| crystal | space group | system | theory | remark | result |
|---|---|---|---|---|---|
| monoclinic In5Se(20-1) surface | No. 12 | - | RPBE | on the In side of (20−1), next to In | RPBE activation energy for CO2 dissociation from the gas phase 1.6 eV; RPBE transition-state energy for CO2 dissociation 1.60 eV |
| tetragonal YPt5Si(001) surface | No. 123 | - | RPBE | on (001), nearest to Pt and Si | RPBE activation energy for CO2 dissociation from the gas phase 0.86 eV; RPBE transition-state energy for CO2 dissociation 0.86 eV; RPBE energy of CO2 fragments coadsorbed on neighboring sites 0.42 eV |
| Ni7Pd3 | C2/m | (11-2) surface | RPBE | on (11−2), next to Ni | RPBE activation energy for CO2 dissociation from the gas phase 0.92 eV; RPBE transition-state energy for CO2 dissociation 0.92 eV |
| BaPdPtTlIn | P4/nmm | (112) surface | RPBE | on (112), C next to Pt, O to Ba and In | RPBE activation energy for CO2 dissociation from the gas phase 0.79 eV; dissociation barrier of adsorbed CO2 (RPBE) 1.29 eV; RPBE transition-state energy for CO2 dissociation 0.79 eV |